Computed values

Task: estimate the r2SCAN meta-GGA result for amorphous Ge27Se26Te26S21 (remark: a learned potential made the glass).
Answer: dielectric constant κ (static) 10.773

Task: estimate the r²SCAN+rVV10 result for amorphous As11Te59Se30 (at.%) (remark: a learned potential made the glass).
Answer: specific heat capacity in the harmonic approximation at 500 K 0.230 J g⁻¹ K⁻¹ and specific heat capacity in the harmonic approximation at 600 K 0.231 J g⁻¹ K⁻¹